Simulation summary

binary-encounter-Bethe (BEB) theory on Hartree-Fock orbitals with an ωB97M-V threshold predicts that gaseous AlMe3(NHMe2) (name: (dimethylamine)trimethylaluminium) (remark: not checked against measurements) has a peak total electron-impact ionization cross section of 20.5 Å² and an electron energy at the peak of the ionization cross section of 70 eV. RPBE + transition-state theory with a kT/h prefactor predicts that V_O near the interfaces of a HfO2/SiO2 bilayer on Si(001) (0.7 Å into the amorphous SiO2 from interface 1, the upper (001) face of Si against SiO2, total charge 0, reaction: Si-Si + HF → Si-F + H-Si) (remark: one path at one site in one model; an end point may not be fully relaxed; not checked against measurements) has a log10 of the zero-point-corrected reverse rate per second (at 125 °C) of -17.2 and a log10 of the zero-point-corrected reverse rate per second (at 400 °C) of -4.6.